Formula  Symmetry  System  Functional  Remark  Result
TiCoNi₄Al₄  Cm  (010) surface plane, 4.1 Å film  r2SCAN+rVV10  -  surface energy per unit area 2.1 J m-2
BeCu₂I₄  I4̄2m  (101) surface plane, 15.8 Å film  r2SCAN+D4  -  surface energy per unit area 0.2 J m-2
BaCuN  P42/mmc  neutral Cu vacancy, 24-atom cell  r²SCAN  -  average outward displacement of the defect's nearest neighbors 0.100 Å; max. displacement of host atoms 0.100 Å
Sn₃PtS₅Te₃  Cm  point defect Al_Sn (site 1 of 3), 1 in 6  HSE06+D3(BJ)  -  substitution energy E_sub -1.1 eV
TiTaW₂  F4̄3m  (110) surface plane, 4.5 Å film  HSE06  -  calculated band gap Eg 0.0 eV
BaRhPt₂Ga₄  R3̄m  point defect V_Pt⁰, 32-atom cell, from the pure elements  PBEsol  -  formation energy E_f 2.0 eV
BiSb₃Te₆  Imm2  -  PET-OMAD-S (machine-learned potential)  without LO-TO splitting  ω_max(Γ) 147 cm-1
Ti2ZnAl3  Cmmm  -  PET-MAD-S 1.6 (machine-learned potential)  -  Hill shear modulus 70.36 GPa; modulus of elasticity (Hill average) 171.2 GPa; polycrystalline Poisson's ratio ν (Hill average) 0.217; polycrystalline P-wave velocity 6.695 km s⁻¹; transverse wave speed cT in a polycrystalline solid 4.026 km s⁻¹; elastic-constant Debye temperature TD 532.4 K